Simulation summary

rSCAN predicts that Ag substituting for Hg in Mg3HgSe4 (Pmn21) (1 in 4) (remark: doubtful: it includes the strain energy of another functional's geometry) has a substitutional energy of 1.31 eV.
r²SCAN+SOC gives Cd_Sc (site 2 of 5) in ZrSc12Mg3 (P4/mmm, no. 123) (1/24 substitution) (remark: doubtful: it includes the strain energy of another functional's geometry) a substitutional energy of -0.06 eV.
r²SCAN gives Na substituting for Ba (20-fold site) in orthorhombic Ba2SiO4 (Pnma) (1 in 8) a substitutional energy of 5.08 eV.
r²SCAN+rVV10 predicts that Pb_Ge in GeSe2 (I-42d, no. 122) (1/10 substitution) has a substitutional energy of 0.66 eV.
GGA-PBEsol predicts that In substituting for Ga (site 2 of 3) in Ga7AlAs8 (Fmm2) (1 in 14) has a substitutional energy of 0.37 eV.
GGA-PBEsol gives Mg substituting for Be (site 2 of 2) in Be2SnSiAs4 (I-4) (1 in 10) a substitutional energy of -0.19 eV.
r²SCAN predicts that Cl substituting for O (next to 1 Nb) in Mg3Nb2O8 (C2/m) (1 in 16) has a substitutional energy of 3.20 eV.
r²SCAN gives Sc_Zn in wurtzite ZnTe (1/18 substitution) a substitutional energy of -0.21 eV.